{"compound": "Na3AuS2", "space_group": "Ibam", "method": "r2SCAN", "formation energy from the elements [eV atom⁻¹]": -1.06}